First-principles data

r2SCAN+rVV10 shifted to the HSE06 gap predicts that SO3 (sulfur(VI) oxide) (Ama2, no. 40) has a long-wavelength limit of the optical refractive index n∞ of 1.65, a high-frequency relative permittivity of 2.73, a real refractive index (589 nm) of 1.67, a zero-frequency electronic birefringence Δn(0) of 0.053, a birefringence value (Δn) at λ = 589 nm of 0.055 and a Vd of 66.

r2SCAN predicts that Ag2RhMg4 (R-3m, no. 166) has a plasma energy ħω_p of 5.56 eV, a square root of the mean-square Fermi velocity of 7.49 ×10⁵ m/s, an interconnect figure of merit ρλ of 12.4 ×10⁻¹⁶ Ω m², a lowest plasma frequency ωp of 4.83 eV, a highest plasma frequency ωp in any direction of 5.89 eV and an electrical resistivity times electron mean free path (ρ·λ) for transport along the best axis of 11.4 ×10⁻¹⁶ Ω m².